Task: estimate the HSE result for orthorhombic CoMo2B2 (Immm, #71) (r²SCAN geometry, a < b < c setting).
Answer: ballistic conductance per unit area across the (001) plane 0.562 ×10¹⁵ S/m², ballistic conductance per unit area across the (100) plane 0.692 ×10¹⁵ S/m², ballistic conductance per unit area across the (010) plane 0.902 ×10¹⁵ S/m², ballistic conductance per unit area across the (110) plane 0.749 ×10¹⁵ S/m², ballistic conductance per unit area across the (101) plane 0.681 ×10¹⁵ S/m² and ballistic conductance per unit area across the (011) plane 0.814 ×10¹⁵ S/m²

Task: estimate the HSE result for WPt2 (Immm) (r2SCAN structure, axes a < b < c).
Answer: ballistic conductance per unit area across the (001) plane 0.442 ×10¹⁵ S/m², ballistic conductance per unit area across the (100) plane 1.14 ×10¹⁵ S/m², ballistic conductance per unit area across the (010) plane 0.738 ×10¹⁵ S/m², ballistic conductance per unit area across the (110) plane 1.01 ×10¹⁵ S/m², ballistic conductance per unit area across the (101) plane 1.09 ×10¹⁵ S/m² and ballistic conductance per unit area across the (011) plane 0.686 ×10¹⁵ S/m²

Task: estimate the GGA-PBEsol result for orthorhombic AgSr (Pnma, #62) (relaxed using the r2SCAN functional, b the shortest axis and a the longest).
Answer: ballistic conductance per unit area across the (001) plane 0.278 ×10¹⁵ S/m², ballistic conductance per unit area across the (100) plane 0.334 ×10¹⁵ S/m², ballistic conductance per unit area across the (010) plane 0.366 ×10¹⁵ S/m², ballistic conductance per unit area across the (110) plane 0.387 ×10¹⁵ S/m², ballistic conductance per unit area across the (101) plane 0.286 ×10¹⁵ S/m² and ballistic conductance per unit area across the (011) plane 0.346 ×10¹⁵ S/m²

Q: What does LAK give for Zr3NiO (Cmcm) (r2SCAN structure, axes a < c < b)?
A: The ballistic conductance per unit area across the (001) plane is 0.402 ×10¹⁵ S/m², the ballistic conductance per unit area across the (100) plane is 0.536 ×10¹⁵ S/m², the ballistic conductance per unit area across the (010) plane is 0.406 ×10¹⁵ S/m², the ballistic conductance per unit area across the (110) plane is 0.524 ×10¹⁵ S/m², the ballistic conductance per unit area across the (101) plane is 0.545 ×10¹⁵ S/m² and the ballistic conductance per unit area across the (011) plane is 0.439 ×10¹⁵ S/m².

Task: estimate the r2SCAN + SOC result for KAu4Sn2 (I-4c2) (r2SCAN structure).
Answer: ballistic conductance per unit area across the (001) plane 0.467 ×10¹⁵ S/m², ballistic conductance per unit area across the (100) plane 0.331 ×10¹⁵ S/m², ballistic conductance per unit area across the (110) plane 0.335 ×10¹⁵ S/m², ballistic conductance per unit area across the (101) plane 0.430 ×10¹⁵ S/m² and ballistic conductance per unit area across the (111) plane 0.409 ×10¹⁵ S/m²

Task: estimate the GGA-PBEsol result for HfCoAs (Pnma) (r2SCAN structure, axes b < a < c) (remark: its Fermi surface is small, so slight doping could change this greatly).
Answer: ballistic conductance per unit area across the (001) plane 0.0414 ×10¹⁵ S/m², ballistic conductance per unit area across the (100) plane 0.0351 ×10¹⁵ S/m², ballistic conductance per unit area across the (010) plane 0.0531 ×10¹⁵ S/m², ballistic conductance per unit area across the (110) plane 0.0496 ×10¹⁵ S/m², ballistic conductance per unit area across the (101) plane 0.0420 ×10¹⁵ S/m² and ballistic conductance per unit area across the (011) plane 0.0516 ×10¹⁵ S/m²

Task: estimate the HSE result for VRh3 (Pm-3m) (remark: not checked against measurements; this method has a lower state, which isn't used).
Answer: ballistic conductance per unit area across the (001) plane 0.766 ×10¹⁵ S/m², ballistic conductance per unit area across the (110) plane 0.720 ×10¹⁵ S/m², ballistic conductance per unit area across the (111) plane 0.729 ×10¹⁵ S/m² and direction-averaged specific Sharvin conductance 0.738 ×10¹⁵ S/m²

Q: What does r²SCAN give for L21 SnNi2Mg (after r2SCAN structural relaxation)?
A: The ballistic conductance per unit area across the (001) plane is 0.903 ×10¹⁵ S/m², the ballistic conductance per unit area across the (110) plane is 0.912 ×10¹⁵ S/m² and the ballistic conductance per unit area across the (111) plane is 0.933 ×10¹⁵ S/m².

Q: What does GGA-PBEsol give for tetragonal ZnPd5P (P4/mmm, #123) (after r2SCAN structural relaxation)?
A: The ballistic conductance per unit area across the (001) plane is 0.562 ×10¹⁵ S/m², the ballistic conductance per unit area across the (100) plane is 0.437 ×10¹⁵ S/m², the ballistic conductance per unit area across the (110) plane is 0.478 ×10¹⁵ S/m², the ballistic conductance per unit area across the (101) plane is 0.502 ×10¹⁵ S/m² and the ballistic conductance per unit area across the (111) plane is 0.501 ×10¹⁵ S/m².

Task: estimate the GGA-PBEsol result for Ca5Au3 (I4/mcm) (r2SCAN structure).
Answer: ballistic conductance per unit area across the (001) plane 0.280 ×10¹⁵ S/m², ballistic conductance per unit area across the (100) plane 0.319 ×10¹⁵ S/m², ballistic conductance per unit area across the (110) plane 0.320 ×10¹⁵ S/m², ballistic conductance per unit area across the (101) plane 0.316 ×10¹⁵ S/m² and ballistic conductance per unit area across the (111) plane 0.322 ×10¹⁵ S/m²

Task: estimate the LAK result for antiperovskite SnSc3C (after r2SCAN structural relaxation).
Answer: ballistic conductance per unit area across the (001) plane 0.405 ×10¹⁵ S/m², ballistic conductance per unit area across the (110) plane 0.359 ×10¹⁵ S/m² and ballistic conductance per unit area across the (111) plane 0.360 ×10¹⁵ S/m²

Task: estimate the LAK result for hexagonal dinickel germanide (P63/mmc, #194) (after r2SCAN structural relaxation) (remark: the lattice has imaginary phonons at 295 K in one or more functionals).
Answer: ballistic conductance per unit area across the (0001) plane 0.786 ×10¹⁵ S/m², ballistic conductance per unit area across the (10-10) plane 0.939 ×10¹⁵ S/m², ballistic conductance per unit area across the (11-20) plane 0.919 ×10¹⁵ S/m² and ballistic conductance per unit area across the (10-11) plane 0.887 ×10¹⁵ S/m²

Q: What does GGA-PBEsol give for rhombohedral La2CCl (R-3m, #166) (after r2SCAN structural relaxation)?
A: The ballistic conductance per unit area across the (0001) plane is 0.192 ×10¹⁵ S/m², the ballistic conductance per unit area across the (10-10) plane is 0.416 ×10¹⁵ S/m², the ballistic conductance per unit area across the (11-20) plane is 0.423 ×10¹⁵ S/m² and the ballistic conductance per unit area across the (10-11) plane is 0.412 ×10¹⁵ S/m².

Q: What does r²SCAN give for CaPtGe2 (Immm) (r2SCAN structure, axes a < b < c)?
A: The ballistic conductance per unit area across the (111) plane is 0.395 ×10¹⁵ S/m².

Task: estimate the LAK result for orthorhombic Tl5La3 (Cmcm, #63) (r2SCAN-optimized geometry with lattice parameters b < a < c).
Answer: ballistic conductance per unit area across the (111) plane 0.232 ×10¹⁵ S/m²

Task: estimate the LAK result for δ-Al3Ni2 (P-3m1, #164) (remark: not checked against measurements).
Answer: ballistic conductance per unit area across the (0001) plane 0.402 ×10¹⁵ S/m², ballistic conductance per unit area across the (10-10) plane 0.554 ×10¹⁵ S/m², ballistic conductance per unit area across the (11-20) plane 0.549 ×10¹⁵ S/m², ballistic conductance per unit area across the (10-11) plane 0.521 ×10¹⁵ S/m² and direction-averaged specific Sharvin conductance 0.511 ×10¹⁵ S/m²

Task: estimate the HSE result for hexagonal SnCuLa (P63/mmc, #194) (after r2SCAN structural relaxation).
Answer: ballistic conductance per unit area across the (0001) plane 0.0800 ×10¹⁵ S/m², ballistic conductance per unit area across the (10-10) plane 0.142 ×10¹⁵ S/m², ballistic conductance per unit area across the (11-20) plane 0.146 ×10¹⁵ S/m² and ballistic conductance per unit area across the (10-11) plane 0.138 ×10¹⁵ S/m²

Q: What does r²SCAN give for hexagonal Ni12Ca2As7 (P-6, #174) (after r2SCAN structural relaxation)?
A: The ballistic conductance per unit area across the (0001) plane is 0.606 ×10¹⁵ S/m², the ballistic conductance per unit area across the (10-10) plane is 0.310 ×10¹⁵ S/m², the ballistic conductance per unit area across the (11-20) plane is 0.306 ×10¹⁵ S/m² and the ballistic conductance per unit area across the (10-11) plane is 0.564 ×10¹⁵ S/m².

Q: What does r2SCAN + SOC give for IrIn2 (Fddd) (r2SCAN structure, axes a < b < c)?
A: The ballistic conductance per unit area across the (111) plane is 0.505 ×10¹⁵ S/m².

Task: estimate the GGA-PBEsol result for cubic Rh3LuC (Pm-3m, #221) (after r2SCAN structural relaxation).
Answer: ballistic conductance per unit area across the (001) plane 0.0765 ×10¹⁵ S/m², ballistic conductance per unit area across the (110) plane 0.0680 ×10¹⁵ S/m² and ballistic conductance per unit area across the (111) plane 0.0679 ×10¹⁵ S/m²

Task: estimate the GGA-PBEsol result for orthorhombic Rh2Ge (Pnma, #62) (r2SCAN-optimized geometry with lattice parameters b < a < c).
Answer: ballistic conductance per unit area across the (001) plane 0.554 ×10¹⁵ S/m², ballistic conductance per unit area across the (100) plane 0.518 ×10¹⁵ S/m², ballistic conductance per unit area across the (010) plane 0.484 ×10¹⁵ S/m², ballistic conductance per unit area across the (110) plane 0.496 ×10¹⁵ S/m², ballistic conductance per unit area across the (101) plane 0.543 ×10¹⁵ S/m² and ballistic conductance per unit area across the (011) plane 0.524 ×10¹⁵ S/m²

Task: estimate the GGA-PBEsol result for cubic Laves phase Mo2Zr (remark: not checked against measurements).
Answer: ballistic conductance per unit area across the (001) plane 0.655 ×10¹⁵ S/m², ballistic conductance per unit area across the (110) plane 0.660 ×10¹⁵ S/m², ballistic conductance per unit area across the (111) plane 0.640 ×10¹⁵ S/m² and direction-averaged specific Sharvin conductance 0.657 ×10¹⁵ S/m²

Task: estimate the r²SCAN result for tetragonal Cu2YGe2 (I4/mmm, #139) (after r2SCAN structural relaxation).
Answer: ballistic conductance per unit area across the (001) plane 0.414 ×10¹⁵ S/m², ballistic conductance per unit area across the (100) plane 0.418 ×10¹⁵ S/m², ballistic conductance per unit area across the (110) plane 0.403 ×10¹⁵ S/m², ballistic conductance per unit area across the (101) plane 0.421 ×10¹⁵ S/m² and ballistic conductance per unit area across the (111) plane 0.407 ×10¹⁵ S/m²

Q: What does r²SCAN give for CuAu3 (Pm-3m) (remark: not checked against measurements)?
A: The ballistic conductance per unit area across the (001) plane is 0.711 ×10¹⁵ S/m², the ballistic conductance per unit area across the (110) plane is 0.749 ×10¹⁵ S/m², the ballistic conductance per unit area across the (111) plane is 0.730 ×10¹⁵ S/m² and the direction-averaged specific Sharvin conductance is 0.732 ×10¹⁵ S/m².